Simulation summary

Within r²SCAN+rVV10, glassy Sc₂O₃-doped HfO₂ (23.5 mol% Sc₂O₃) (remark: a learned potential made the glass; this method failed its lab check; its conductivities tend to be low) is found to have an Allen–Feldman thermal conductivity κ_AF at 300 K of 0.898 W/mK and a thermal diffusivity at 300 K of 0.346 mm²/s.